Simulation summary

formula; system; method; remark; result
CH3C(CH)(CH3)NH2(ads) → CH3C(C)(CH3)NH2(ads) + H(ads) on the Co(0001) surface; -; r²SCAN+rVV10//rev-vdW-DF2; not checked against measurements; ΔE_rxn (species adsorbed separately) -0.13 eV
CNC(CH3)NC(ads) → CNC(CH2)NC(ads) + H(ads) on the Ru(0001) surface; -; rev-vdW-DF2; not checked against measurements; ΔE_rxn (species adsorbed separately) 0.04 eV
TaN(10-11) surface reaction CH3C* → CH2C* + H* (ε phase, N-terminated slab); -; optB88-vdW//rev-vdW-DF2; not checked against measurements; ΔE_rxn (species adsorbed separately) -0.40 eV
cleavage of hydrogen from surface-bound CH3OH, with CH3O and H both staying adsorbed, on C54-TiSi2(111) terminated by silicon; -; rev-vdW-DF2; not checked against measurements; ΔE_rxn (species adsorbed separately) -0.84 eV
elementary step Al(CH3CH(CH3)O)Cl2* → CH3CH(CH3)O* + AlCl2* on Al3Ti(110) with Al termination; -; rev-vdW-DF2; this method puts whole depositions too far uphill; ΔE_rxn (species adsorbed separately) 0.50 eV
the reaction CH2C* → CH2* + C* on Rh(111); -; optB88-vdW//rev-vdW-DF2; not checked against measurements; ΔE_rxn (species adsorbed separately) 0.57 eV
amorphous HfO2 film surface with an areal OH density of 6.7/nm²; "reaction O-H* + Hf(NMe2)4 → O-Hf(NMe2)3* + HNMe2 (Hf(NMe2)4 = tetrakis(dimethylamido)hafnium) at a full inhibitor layer of methoxytrimethylsilane (bound by SiMe3(OMe) + H* → SiC3H9* + CH4O; 2.5 per nm²), less one molecule per cell,, simulation cell cross-section 1.19 nm²"; optB88-vdW//r²SCAN+rVV10; "not checked against measurements; one patch of a glass that a learned potential made"; "reaction energy before product desorption, relative to the separated reactants -1.72 eV; E(separated products) − E(separated reactants) -1.54 eV"
the reaction Si2Cl6* → 2 SiCl3* on Ni/Si-terminated NiSi(111); -; RPBE//rev-vdW-DF2; not checked against measurements; ΔE_rxn (species adsorbed separately) -1.47 eV
bare Mo(110); "reaction Hf(NMe2)4 → C8H23HfN4* + H* (by C-H scission; Hf(NMe2)4 = tetrakis(dimethylamido)hafnium) at a full inhibitor layer of (dimethylamino)trimethylsilane (bound by SiMe3(NMe2) → SiC5H14N* + ½ H2; 2.0 per nm²), less one molecule per cell,, 1.54 nm² cell"; optB88-vdW//r²SCAN+rVV10; not checked against measurements; reaction energy before product desorption, relative to the separated reactants -2.47 eV
Cu (111), bare; "reaction Hf(NMe2)4 → C8H23HfN4* + H* (by C-H scission; Hf(NMe2)4 = tetrakis(dimethylamido)hafnium) at a full inhibitor layer of benzenethiol (bound by PhSH → C6H5S* + ½ H2; 5.4 per nm²), less one molecule per cell,, simulation cell cross-section 1.48 nm²"; rev-vdW-DF2//r²SCAN+rVV10; "not checked against measurements; a product has no bond to the surface, and might desorb; a surface atom is drawn up, over an unknown barrier; the inhibitors move aside, over an unknown barrier"; reaction energy before product desorption, relative to the separated reactants 1.80 eV
surface reaction Al(CH3)2Cl* + CoCl2* ⟶ Al(CH3)2Cl2* + CoCl* on the Al/Co-terminated CoAl(110) slab; -; RPBE//rev-vdW-DF2; "this method puts whole depositions too far uphill; a bond is so stretched that an adsorbate may be little more than its pieces; a pose with a barely broken bond is lower; the program warned about an electronic state"; ΔE_rxn (species adsorbed separately) -0.79 eV
hydroxylated SiO2(101) in the α-cristobalite phase with 4.9 single (Q³) silanol sites per nm²; reaction O-H* + HfCl4 → O-HfCl3* + HCl, simulation cell cross-section 1.63 nm²; ωB97M-V//r²SCAN+rVV10; not checked against measurements; "reaction energy before product desorption, relative to the separated reactants -0.79 eV; E(separated products) − E(separated reactants) -0.56 eV; reaction energy between isolated reactants and isolated products, surface annealed -0.71 eV; product desorption energy 0.23 eV"